When a Ga atom (bonded to 4 O at 1.79 to 1.86 Å) in amorphous gallium-zinc oxide (5:1 Ga:Zn) (sample 7, generated by quenching, no defect introduced) is calculated with r²SCAN (remark: such values missed their lab check; a learned potential made the glass), the quadrupole coupling C_Q of ⁷¹Ga is -15.0 MHz and the field-gradient asymmetry η is 0.43.

We ran r2SCAN+rVV10 on a wurtzite Al0.67Sc0.33N(0001) thin-film capacitor with its top and bottom W(110) electrodes shorted together (8 cation planes thick, ordered alloy with zigzag chains of the rarer cation, bcc W strained to fit the film, abrupt single-domain model, with 1 N added for each outermost cation at its top interface, polarized toward the top interface) (remark: not checked against measurements) and found that its out-of-plane polarization in the film's middle as a share of the bulk's is 105 %.

We ran DD-PBE0 on HSE06 geometries on the S_O–H_i complex in α-quartz silica in P3221 (charge 0, spin 1/2, about C1 symmetry, nucleus: Si with 3 O at 1.60 to 1.61 Å and 1 S at 2.08 Å, 2.91 Å from the atom with the most spin) (remark: this charge is never the stable one) and found that its net spin on the atom (in its Voronoi cell) is 0.007 electrons.

We ran HSE on the F_O–N_O complex in zirconium silicate (ZrSiO4) in I41/amd (charge -1, spin 1/2, about Cs symmetry, nucleus: O with 1 Si at 1.62 Å and 2 Zr at 2.14 to 2.27 Å, 2.27 Å from the atom with the most spin) (remark: this charge is never the stable one) and found that its isotropic ¹⁷O hyperfine coupling a is 1.49 MHz, its axial ¹⁷O hyperfine coupling b (A∥ = a + 2b) is -0.74 MHz, its quadrupole coupling eQVzz/h of ¹⁷O is -3.23 MHz, its field-gradient asymmetry η is 0.50, its net spin on the atom (in its Voronoi cell) is 0.010 electrons and its net p spin on the atom (in its PAW sphere) is -0.001 electrons.

When *ZrBr2 + *H → *ZrBr + *HBr on ZrAl3(110) (D0₂₃, Al-terminated) is calculated with optB88-vdW//rev-vdW-DF2 (remark: this method puts whole depositions too far uphill), the reaction energy (each species adsorbed separately) is 2.03 eV.

When a freestanding 1.66 nm (101) film of iridium monosilicide (IrSi) in Pnma (24 atomic planes, Ir termination top and bottom, bulk-truncated d_12(Ir–Si) = 0.21 Å, 300 K, I ∥ [010]) is calculated with PBEsol on rescaled r2SCAN geometries (remark: not checked against measurements; functionals differ widely on its moments), the ballistic conductance per width (Fermi level shifted by -0.2 eV) is 11.6 G₀/nm, the ballistic conductance per width (Fermi level shifted by -0.1 eV) is 13.8 G₀/nm, the ballistic conductance per width (Fermi level shifted by +0.1 eV) is 13.4 G₀/nm and the ballistic conductance per width (Fermi level shifted by +0.2 eV) is 13.4 G₀/nm.

When a free-standing ZrO2 slab (parent phase: polar orthorhombic Pca21, orientation: (001), cation layers: 12) (c as polar axis, F⁻ bound to the positive polar surface and F on O sites of the negative one, areal density 1 per 27 Å² each) is calculated with r2SCAN+rVV10 (remark: not checked against measurements; rough, as the bare film leaves this phase), the energy change from the bare film (per pair of charges put on the faces, taking up HF and giving off H2O, negative if favorable) is -2.398 eV.

When the band of the symmetric C-H stretch of CH3 bonded to Si (3 modes per cell) at the reacting site after the step SiMe3(NMe2) → SiMe3* + NMe2* on bare (110)-oriented Cu (1.1 nm² supercell) is calculated with rev-vdW-DF2 (remark: the product may have lower forms), the mean length of the stretching bonds is 1.105 Å.

When gaseous Ni(SiCl3)Cp is calculated with ωB97M-V//ωB97X-D3(BJ) (remark: a ground state's spin is unsure), the energy of the singlet relative to the triplet is 0.3 kJ/mol.

When an O atom (in C4O4W; bonded to C; one of 4 alike) of the adsorbed product of the step W(CO)5* → W(CO)4* + CO* (earlier: W(CO)6 dissociates at its bond to CO) on adsorbate-free Al (111) facet (adsorbed at an areal density of 0.91/nm²) is calculated with r2SCAN on r2SCAN+rVV10 geometries (remark: the product may have lower forms; a charge-transfer final state, so the main line may lie higher), the Bader charge of O (with the core hole, counting its charge) is -0.73 e and the adsorbate's gain of Bader electrons with the core hole (which overstates the charge transfer) is 0.96.

When an O atom (bonded to 1 In and 2 Ga; 2.85 Å from the defect) at an O vacancy holding two H (charge 0; as two H on metals; the missing O was bonded to 1 In, 1 Ga and 1 Zn; nearest metals Ga at 1.7 Å, Zn at 2.1 Å, In at 2.3 Å, Ga at 3.3 Å and Ga at 3.7 Å) in amorphous 1:4:1 indium-gallium-zinc oxide is calculated with HSE06 on r2SCAN geometries (remark: such values missed their lab check; a learned potential made the glass), the quadrupole coupling C_Q of ¹⁷O is 6.26 MHz.

We ran rev-vdW-DF2 on ScBr3 adsorbed on Al/Sc-terminated Al3Sc(111) precovered with 8.6 CH3 per nm² (1.16 nm² cell) (remark: the layer rearranges into a higher form than its reference, and a lower one may exist) and found that its Sc-Br bond length within the adsorbate is 2.50 Å.

When the reaction Rh(Cp)* → Rh(cyclo[CCHCHCHCH])* + H* on Al/Rh-terminated RhAl(110) precovered with 3.0 Cl per nm² (1.01 nm² cell) is calculated with optB88-vdW//rev-vdW-DF2 (remark: the same calculation in rev-vdW-DF2 missed its lab check on clean surfaces' barriers), the activation barrier from the adsorbed reactant is 1.53 eV and the reverse activation barrier from the separately adsorbed products is 1.03 eV.

We ran r2SCAN+rVV10 on the reaction O-H* + O-InMe2* → (O)2InMe* + CH4 (later ligand exchange; following O-H* + InMe3 → O-InMe2* + CH4; the grafted In is bonded to one O and one OH of the surface) on bixbyite In2O3(111) with a bridging hydroxyl coverage of 3.4 OH/nm² (surface cell area 1.78 nm²) (remark: not checked against measurements) and found that its reaction energy (to the separated products, at the best site found) is 0.34 eV.

We ran r²SCAN on rock salt AlN with Ga on 8.33% of the cation sites and Y on 8.33% of the cation sites (stress-free, one quasi-random Al40Ga4Y4N48 cell) (remark: the same calculation in r2SCAN+rVV10 missed its lab check) and found that its energy relative to the wurtzite phase is 422.3 meV per formula unit.

When an O atom (bonded to 1 H at 0.98 Å, 1 Zn at 1.97 Å, 1 Ga at 1.98 Å and 1 In at 2.45 Å; bonded to the added H; 1.6 Å into the amorphous In3GaZn2O8 from the interface) at an In vacancy with added 2 H (charge +1; 1.5 Å into the amorphous In3GaZn2O8 from the interface) in a stack of amorphous Al2O3 on amorphous In3GaZn2O8 is calculated with HSE06 ΔSCF (remark: atoms' shifts narrowly missed their lab check; one small model of the interface; includes a wider rearrangement of the stack), the core-level O 1s binding-energy shift (relative to the same atom without the defect) is 2.38 eV.

We ran HSE06+D3(BJ) on interstitial oxygen close to the interface of a-HfO2 on 1L MoS2 (layer: amorphous HfO2, distance from interface 1: 5.5 Å, bonded atoms: 1 Hf + 1 O (charge +1), 3 Hf (charge -2)) (remark: one site in one model; a metastable level; includes a wider rearrangement of the stack; the defect moves or rebonds away from this site; its depth differs with its charge; this method missed its lab check) and found that its transition level above valence band of amorphous HfO2 (-1/-2) is 1.79 eV and its transition level below conduction band of amorphous HfO2 (-1/-2) is 3.76 eV.

When an In atom (bonded to 6 O; 3.58 Å from the defect) at interstitial H (charge +1; as a hydroxyl; nearest metals Zn at 2.3 Å, Zn at 2.5 Å, In at 2.6 Å, In at 2.8 Å and In at 2.8 Å) in amorphous 3:1:1 indium-gallium-zinc oxide is calculated with HSE06 on r2SCAN geometries (remark: such values missed their lab check, which had only other elements; a learned potential made the glass; includes a lasting rearrangement of the glass), the quadrupole coupling C_Q of ¹¹⁵In is -165 MHz.

We ran G0W0@ωB97X-D3(BJ)//ωB97X-D3(BJ) on gaseous GeF4(SMe2) (name: (dimethyl sulfide)tetrafluorogermanium) and found that its binding energy of occupied level 7 (counted from the highest, with levels of like energy grouped) is 15.2 eV, its binding energy of occupied level 8 (counted from the highest, with levels of like energy grouped) is 15.7 eV, its binding energy of occupied level 9 (counted from the highest, with levels of like energy grouped) is 16.0 eV, its binding energy of occupied level 10 (counted from the highest, with levels of like energy grouped) is 16.1 eV, its binding energy of occupied level 11 (counted from the highest, with levels of like energy grouped) is 16.7 eV and its binding energy of occupied level 12 (counted from the highest, with levels of like energy grouped) is 16.9 eV.

When a Ga atom (bonded to 4 O; 3.36 Å from the defect) at an O vacancy holding two H (charge +2; as one H on metal and a hydroxyl; the missing O was bonded to 2 Ga and 1 Zn; nearest metals Ga at 1.5 Å, Zn at 2.4 Å, Ga at 2.5 Å, Zn at 3.1 Å and Zn at 3.3 Å) in amorphous Ga-Zn oxide (Ga:Zn = 1:1) is calculated with LAK on r2SCAN geometries (remark: such values missed their lab check; a learned potential made the glass), the quadrupole coupling C_Q of ⁷¹Ga is 15.3 MHz.

When an F atom (bonded to Hf of the surface; F-surface Hf 1.90 Å) of reacted NF3 (split into NO (with O from the slab, with no bond to the surface) and 3 × F (on Hf)) on fluorinated monoclinic HfO2(001), with 7.6 bridging F per nm² (coverage 0.95 per nm²) is calculated with HSE06 ΔSCF on r2SCAN+rVV10 geometries (remark: not checked against measurements; one of several forms of this termination; the surface is metastable, as it has a lower form; other products may be lower), the core-level F 1s binding-energy shift (relative to F bonded to N in gaseous NF3) is -5.15 eV.

We ran rev-vdW-DF2 on AlH(N(CH3)2)2 on the Al-terminated Ni2Al3(10-11) surface and found that its shortest bond from adsorbate Al to surface Al is 2.56 Å, its shortest bond from adsorbate N to surface Al is 2.02 Å, its longest Al-N bond length within the adsorbate is 2.01 Å, its longest C-N bond length within the adsorbate is 1.49 Å and its Al-H bond length within the adsorbate is 1.61 Å.

We ran ωB97M-V//ωB97X-D3(BJ) on the gas-phase reaction MoOCl3 + (CH3)3CNH2 → MoO((CH3)3CNH)Cl2 + HCl and found that its Eckart tunneling factor at the highest transition state (100 °C) is 1.1, its Eckart tunneling factor at the highest transition state (200 °C) is 1, its Eckart tunneling factor at the highest transition state (300 °C) is 1 and its Eckart tunneling factor at the highest transition state (400 °C) is 1.

We ran r²SCAN on an In atom (bonded to 5 O and 1 H; to 5 O without the defect; 1.99 Å from the defect) at an O vacancy holding two H (charge 0; as two H on metals; the missing O was bonded to 1 In and 2 Ga; nearest metals Ga at 2.0 Å, In at 2.0 Å, Ga at 2.4 Å, Ga at 3.0 Å and Ga at 3.2 Å) in amorphous indium-gallium oxide (1:5 In:Ga) (remark: not checked against measurements; a learned potential made the glass; with the core hole its sign may differ) and found that its initial-state In 1s binding-energy shift (relative to its element's mean in the defect-free film) is 0.65 eV and its initial-state In 1s binding-energy shift (relative to the same atom without the defect) is 0.40 eV.

We ran RPBE ΔSCF on r2SCAN+rVV10 geometries on a surface Co atom (bonded to 9 Co, and to N of the adsorbate; 0.2 Å above the adsorbate-free surface's top heavy atom) beside reacted SiMe3(NHSiMe3) (split into C5H16NSi2 (on Co) and CH3 (on Co)) on adsorbate-free Co (0001) facet (adsorbed at an areal density of 0.68/nm²) (remark: its lab check passed, but had no case like this; its calibration, in a metal, may not carry over; other products may be lower; about the mean of a spin-split line) and found that its core-level Co 2p3/2 binding energy (from the Fermi level, calibrated to one measured line) is 778.16 eV.

When the reaction of Si(OH)3-OH with water, assisted by HF, that cleaves its Si-O bond in aqueous solution (microsolvated by 3 extra waters, 1 mol/L etchant, associative route) is calculated with ωB97M-V/SMD//B3LYP-D4 (remark: this method missed its lab check), the electronic energy of the reactant complex relative to the separated reactants is -45.2 kJ/mol, the electronic energy of the first transition state relative to the separated reactants (Si-O forms) is -5.0 kJ/mol, the electronic energy of the first intermediate relative to the separated reactants (adduct) is -9.2 kJ/mol, the electronic energy of the second transition state relative to the separated reactants (H transfer) is 10.6 kJ/mol, the electronic energy of the second intermediate relative to the separated reactants (adduct) is 9.9 kJ/mol and the electronic energy of the third transition state relative to the separated reactants (H transfer) is 9.5 kJ/mol.

We ran r²SCAN on W on Ga's site in zinc-blende GaAs in F-43m (charge -1) and found that its Bader charge of As (mean over 4 atoms 2.4 Å from the defect's centre) is -0.66 e and its Bader charge of Ga (mean over 11 atoms 4.0 Å from the defect's centre) is 0.64 e.

We ran ωB97M-V/C-PCM//B3LYP-D4 on the aqueous cleavage of the Si-Si bond of SiF3-Si(OH)3 (a cluster model of silicon) by HF (3 further explicit waters, etchant at 1 mol/L, associative path) (remark: this method missed its lab check) and found that its Gibbs energy of the reactant complex relative to the separated reactants (25 °C) is 22.3 kJ/mol, its Gibbs energy of the first transition state relative to the separated reactants (Si-F forms, Si-O forms and H transfer, 25 °C) is 53.8 kJ/mol, its Gibbs energy of the first intermediate relative to the separated reactants (adduct, 25 °C) is 32.7 kJ/mol, its Gibbs energy of the second transition state relative to the separated reactants (Si-Si breaks and H transfer, 25 °C) is 85.8 kJ/mol, its Gibbs energy of the second intermediate relative to the separated reactants (with the bond broken and a new group on the center, 25 °C) is 69.4 kJ/mol and its Gibbs energy of the product complex relative to the separated reactants (25 °C) is -111.7 kJ/mol.

We ran PBE0-D3(BJ)/SMD//B3LYP-D4 on Si–N bond cleavage in Si(CH2SiH3)(OH)2-NHSiH3 (SiCN cluster model) by HF2⁻ and NH4⁺ in aqueous solution (3 additional explicit water molecules, 1 M preassociated etchant, associative pathway) (remark: this method missed its lab check; the change with temperature is unreliable; ωB97M-V's Si-N barriers are far below those from measured etch rates) and found that its log10 of the Eyring rate per bond in s⁻¹ (80 °C, 1 mol/L of preassociated etchant) is 1.9.

When an O atom (bonded to 2 Ge of the surface) of reacted N2O (split into N2 (with no bond to the surface) and O (on Ge)) on Ge(100)-(2×1):H,OH with one of each on every dimer and all OH along the same edge of the row (adsorbed at an areal density of 0.78/nm²) is calculated with r2SCAN on r2SCAN+rVV10 geometries (remark: other products may be lower), the Bader charge of O (ground state) is -1.24 e, the Bader charge of O (with the core hole, counting its charge) is -0.77 e and the adsorbate's gain of Bader electrons with the core hole (which overstates the charge transfer) is 0.52.

When single Nb atom on suspended 1H-MoS2 monolayer with three S-column vacancies surrounding a single ring is calculated with rev-vdW-DF2 on r2SCAN+rVV10 geometries (remark: not checked against measurements; leaving the opening costs more), the barrier to pass through the sheet from where it lands is 2.18 eV.

When the reaction Al(dmap)I* → AlI* + dmap* on Al/Cu-terminated η2-CuAl(001) (axes b < c < a) (dmap: 1-dimethylamino-2-propoxide) is calculated with rev-vdW-DF2 (remark: this method missed its lab check; DFT didn't follow the whole path), the activation barrier from the adsorbed reactant is 1.10 eV.